Simulation summary

Calculations on nitrogen replacing oxygen (N_O) in argutite (germania) (charge 0, spin 1/2, about C2v symmetry, nucleus: Ge with 6 O at 1.88 to 1.91 Å, 4.35 Å from the atom with the most spin) with HSE yield an e²qQ/h of ⁷³Ge of 13.9 MHz, an asymmetry of the EFG tensor of 0.10, an integrated spin magnetization in the atom's Voronoi volume of -0.001 electrons and an atomic p spin population ρp (PAW sphere) of -0.001 electrons.